crystal	space group	method	remark	heat of formation [eV/atom]
InGa$_3$N$_2$As$_2$	No. 160	HSE	doubtful: it includes the strain energy of another functional's geometry	0.06
MoPAs	Cmc21	LAK	doubtful: it includes the strain energy of another functional's geometry	-0.32
Tl$_2$NiBr$_5$	No. 107	SevenNet-l3i5 (machine-learned potential)	doubtful: it relaxed to a cell whose proportions differ from the given one's by over 8%	-0.63
Ba3Sc2Cu2O5Te2	I4/mmm	HSE	-	-2.47
W$_3$Co	No. 223	HSE	-	0.25
TaTiSi	No. 69	GGA-PBEsol	-	-0.70
Ca2BiSbO6	R-3	vdW-DF	-	-2.14
ZnPtSn	No. 216	r²SCAN	-	-0.49
Sn$_2$CGe	No. 186	LDA	-	0.72
ZrCdCu	No. 187	MACE-MPA-0 (machine-learned potential)	-	-0.07
HgHfO3	R-3c	vdW-DF2	-	-2.48
Zr$_4$PtZn	No. 65	HSE	-	-0.50
CdBeSeTe	P3m1	SCAN+rVV10	-	-0.50
ScSbSe	No. 129	rSCAN	-	-1.24
Mg2HgZn5Se8	P3m1	GGA-PBEsol	-	-0.73
MgGaPO	Pca21	LDA	doubtful: it includes the strain energy of another functional's geometry	-1.48
half-Heusler ScPdSb	F-43m	vdW-DF-cx	-	-1.02
Zn$_3$HgS$_2$Se$_2$	No. 5	GGA-PBEsol	-	-0.60
ordered Ba$_{0.25}$Ca$_{0.75}$Te	No. 221	r²SCAN	-	-1.90
Ca2La4Pd3Pt3	I4/mmm	LDA	doubtful: it includes the strain energy of another functional's geometry	-0.83
Ag$_5$Al$_3$	No. 123	PET-OMat-S (machine-learned potential)	doubtful: it relaxed to a cell whose proportions differ from the given one's by over 8%	-0.05
Zr$_2$AlN	No. 166	MS0	-	-1.13
AgCd$_2$InS$_4$	No. 121	r²SCAN	-	-0.71
ScTi$_2$Ga$_4$	No. 139	r²SCAN	-	-0.58